r²SCAN+rVV10 predicts that the reaction Al* + 3 F* + CO(g) → Al vacancy + AlF3(CO)(g) at a top Al atom (originally bonded to 2 O and 2 F) on a-Al2O3 with an areal fluorine density of 7.2×10¹⁴ cm⁻² (1.11 nm² supercell) (remark: not checked against measurements; one patch of a glass that a learned potential made; the surface is metastable, as it has a lower form) has an overall energy of reaction per atom etched of 2.58 eV. r2SCAN meta-GGA gives O-site vacancy in a low-density amorphous InGaZnO4 model (4.75 g/cm³) (S7 (168-atom structural model)) (remark: a learned potential made the glass; not checked against measurements; the RPA puts such levels lower in energy) a defect level +2/0 below EC (positive = below the CBM), with each charge state at its minimum-energy site of 0.03 eV. ωB97M-V//ωB97X-D3(BJ) predicts that the gas-phase dissociation AlH(iBu)⁺ → Al(iBu) + H⁺ (remark: not checked against measurements) has a dissociation energy D_0 of 9.39 eV. LC-ωPBE-D3(BJ)/SMD//B3LYP-D4 with no outer waters predicts that the aqueous equilibrium [Ni(H2O)6]²⁺ + H3SiO4⁻ ⇌ [Ni(H3SiO4)(H2O)5]⁺ + H2O (ligand, in any protonation state: silicate) (remark: the same calculation in ωB97M-V/SMD missed its lab check; the method's mean absolute error on like measurements is 8.8 log units) has a log stability constant (log₁₀ K) at 25 °C of 10.5. PBEsol on rescaled r²SCAN geometries (VASP) predicts that Hf substituting for C at an intrinsic stacking fault (ISF) on (111) in C [Fd-3m, cubic] (charge state 0, relative to its bulk site) (remark: not checked against measurements) has an E_seg (hexagonal stacking, 0.3 Å from the fault midplane) of -0.975 eV and an E_seg (hexagonal stacking, 1.8 Å from the fault midplane) of -0.111 eV. ωB97M-V//ωB97X-D3(BJ) predicts that gaseous RuH2(PF3)3 (name: dihydridotris(trifluorophosphine)ruthenium) has a weight of the relaxed anion's excess-electron orbital outside the span of the occupied free-atom shells of 9 % and a r.m.s. radius of the attached electron's orbital in the geometry-optimised anion of 1.8 angstrom. rev-vdW-DF2 predicts that CHC adsorbed on Si-terminated C54-TiSi2(111) (remark: this method missed its lab check) has a formation energy (reference species: CH4(g), H2(g)) of 2.88 eV. DD-PBE0 on HSE06 geometries gives an In-site vacancy in c-In2O3 (-2 charge state, spin-1/2, at the In site with 6 O neighbors at an average distance of 2.19 Å, near-C1 symmetry) (remark: this charge is never the stable one) a summed spin population Σρ(In) of -0.02 electrons and a summed spin population Σρ(O) of 1.02 electrons. r²SCAN+rVV10//rev-vdW-DF2 predicts that the reaction Ru(cyclo[CH2CHCHCHCHCH])* → Ru* + cyclo[CH2CHCHCHCHCH]* on Ru(0001) (remark: the same calculation in rev-vdW-DF2 missed its lab check; the path may rise further; only an estimate, as no saddle converged) has an ETS − EIS, with the adsorbed reactant as initial state of 0.82 eV. r²SCAN+rVV10 predicts that H2 adsorbed on β-Si3N4(0001) with 6.0 OH and 6.0 NH per nm², carrying the product of O-H* + Ru(EtCp)2 → O-Ru(EtCp)* + EtCpH (surface cell area 1.50 nm²) (remark: not checked against measurements; includes a rearrangement of the surface; the slab has a lower form) has a molecular E_ads, negative for exothermic adsorption of -0.45 eV. r²SCAN+rVV10 gives the reaction O-H* + MoCl5 → O-MoCl4* + HCl at a full inhibitor layer of pivalic acid (bound by tBuCOOH + OH* → C5H9O2* + H2O; 2.8 per nm²), less one molecule per cell, on amorphous SiO2 film surface with an areal OH density of 4.1/nm² (surface cell area 1.45 nm²) (remark: one patch of a glass that a learned potential made; the slab has a lower form) a Bader partial charge on the reacting O atom in the transition-state structure of -1.39 e, a Bader partial charge on the reacting H atom in the transition-state structure of 0.51 e, a Bader partial charge on the reacting Mo atom in the transition-state structure of 2.20 e and a Bader partial charge on the reacting Cl atom in the transition-state structure of -0.47 e. rev-vdW-DF2//r²SCAN+rVV10 predicts that the reaction SiCl4(g) → SiCl3* + Cl* (dissociative adsorption) at neighbouring atoms of two dimers in one row (bare Ge and bare Ge) on hydrogen-passivated (2×1) reconstruction of the silicon (001) surface, outside the reaction site (2.36 nm² supercell) (remark: not checked against measurements) has a ΔE_ads before reaction (negative if bound) of -0.37 eV and a ΔE_rxn from the separated reactants to the product of -1.93 eV. r²SCAN+rVV10 gives the reaction Si-N + H2 → Si-H + H-N of one molecule with one Si-N bond in H-containing amorphous SiBCN (8 at.% H, simulated as Si28B24N54C8H10) (one representative bond of length 1.75 Å between the attacked Si (bound to 4 N) and the departing N (bound to 1 B and 2 Si, at 109° and 129° to the bond)) (remark: this method missed its lab check on reaction energies; the glass is a bond-switching model; other bonds change too; this glass's gap and easiest reactions may be those of defects; the attacked bond doesn't fully break) a reaction energy relative to the gas-phase molecule and the pristine glass (negative = exothermic) of 1.95 eV. HSE06 hybrid DFT gives Hf-site Cu in m-HfO2 (charge -1, spin 1, about C1 symmetry, nucleus: Hf with 7 O at 2.03 to 2.26 Å, 3.79 Å from the atom with the most spin) (remark: hardly checked against measurements for such a metal; the ground state is unsure; the isotropic part lacks core polarization) an A_iso(¹⁷⁷Hf) of 13.6 MHz and a dipolar ¹⁷⁷Hf hyperfine coupling constant T (A∥ = a_iso + 2T) of 1.36 MHz. PW6B95-D3(BJ)//ωB97X-D3(BJ) gives the gas-phase abstraction IrH(CO)4 + OH → Ir(CO)4 + H2O (remark: the same calculation in ωB97M-V missed its lab check on activation energies; strong spin-orbit coupling is left out) a ΔH‡(298 K) relative to separated reactants on the doublet surface of -9.9 kJ mol⁻¹. HSE06-D3(BJ)//r²SCAN+rVV10 gives the reaction Co* + NbF5(g) → [1 Nb in Co's place, with 3 F adsorbed]* + CoF2(g) at a top Co atom (originally bonded to 5 O) on bare (100) facet of CoO (1.42 nm² supercell) (remark: not checked against measurements) an energy of reaction for the conversion of 0.31 eV. r2SCAN meta-GGA predicts that ZnO [P63mc] (wurtzite structure, in shear on (0001) along [2-1-10], other stresses relaxed) has a separation of the zinc–oxygen neighbours most extended by the load when sheared to 31.5% strain of 2.008 angstrom. HSE06-D3(BJ)//r²SCAN+rVV10 gives the ligand transfer F* + Al(CH3)3 → CH3* + AlF(CH3)2, which hands CH3 to a top Hf atom (originally bonded to 6 F) on amorphous HfF4 (1.39 nm² cell) (remark: not checked against measurements; one site of one small amorphous model) an adsorption energy of the reactant in the initial state, negative when bound of -1.44 eV, a ΔE_rxn (separated reactants → separated products) of 0.15 eV, a reaction energy from the separated reactants to the adsorbed products, before desorption of -1.61 eV and a ΔE_des of the gaseous product of 1.76 eV. RPBE on r²SCAN geometries predicts that vacancy-mediated migration of Mn in ZrN [Fm-3m, cubic] (substitutional on the N site, paired with V_N) (remark: not checked against measurements) has an impurity–vacancy binding energy (positive if attractive) of 0.05 eV. HSE06 hybrid DFT predicts that antisite As on the B sublattice paired with a H interstitial defect in cubic BAs [F-43m, cubic] (ground-state configuration in each charge state) (remark: not checked against measurements) has a lowest eigenvalue of the elastic dipole tensor in charge state 0 (positive for lattice expansion) of 15.2 eV, an intermediate eigenvalue of the elastic dipole tensor in charge state 0 (positive for lattice expansion) of 19.4 eV and a largest eigenvalue of the defect force-dipole tensor at charge 0 (positive when the defect expands the lattice) of 19.4 eV. PBEsol + non-self-consistent spin-orbit coupling on rescaled r²SCAN geometries gives RhAl [Pm-3m, cubic] (remark: not checked against measurements) a ballistic conductance per cross-sectional area of the bulk crystal for [111] transport at 300 K of 0.429 ×10¹⁵ S/m². r²SCAN+rVV10 gives wurtzite AlN doped with 33.3% Y on the cation sites ((0001) film, +2% epitaxial strain, one Al32Y16N48 SQS supercell, single-domain state) (remark: not checked against measurements) an e33 of 2.37 C m⁻², an e31 of -0.67 C m⁻², an e15 of -0.27 C m⁻² and an e31,f of -1.97 C m⁻². RPBE gives 5-atom Ti cluster on the Cu(100) surface (adsorption only, no surface reaction) (remark: the same calculation in r2SCAN+rVV10 missed its lab check) an energy of the heaped or upright form less the flat-lying form of -0.03 eV. transition-state theory on ωB97M-V//r²SCAN+rVV10 predicts that the reaction EtOH → OEt* + H* (by O-H scission; EtOH = ethanol) on hydroxylated monoclinic ZrO2 (-111) surface with a bridging OH density of 4.5 nm⁻² (1.33 nm² supercell, gas pressure 10 Pa) (remark: r2SCAN+rVV10 missed its lab check on sticking probabilities; a lower path may exist; includes a rearrangement of the surface; with estimated vibrations) has a log10 k_fwd (k_fwd in s⁻¹, adsorbed reactant) at 250 °C of 7.9.